Computed values

Calculations on K on Al's site in wurtzite AlN (P63mc) (in the growth that favours it most, with chemical potentials relative to the elements of 0 eV for K and -2.23 eV for Al) with r²SCAN with HSE06 band edges (remark: not converged with the cell's size; not checked against measurements) yield a formation energy (charge -2, Fermi level at VBM) of 11.43 eV and a formation energy (E_F = E_g/2) of 5.83 eV.
With B3LYP-D4/C-PCM with no outer waters, we obtain for [Cr(OH)4(H2O)2]− in water (octahedral, S = 3/2) a shortest bond distance r(Cr–OH) of 1.934 Å, a maximum Cr–O bond length to a hydroxide ligand of 1.967 Å and a chromium–water bond length of 2.174 Å.
With optB86b-vdW on r²SCAN geometries, we obtain for Hf diffusing by the vacancy mechanism in hexagonal Ru (#194) (occupying the Ru lattice site, associated with a missing Ru atom) (remark: the same calculation in r2SCAN missed its lab check on differences between solutes) an E_a for diffusion, equilibrium c_v of 4.79 eV and an activation energy of diffusion at a fixed vacancy concentration of 1.86 eV.
Calculations on [VF(H2O)5]⁺ dissolved in water (octahedral, S = 3/2) with ωB97M-V/SMD//B3LYP-D4 with no outer waters yield an E_HOMO of -7.191 eV, a lowest unoccupied molecular orbital (LUMO) energy (state may be diffuse) of 0.440 eV, an implicit-solvent free energy of solvation of -355.1 kJ/mol and a total dipole moment (COM origin) of 8.71 D.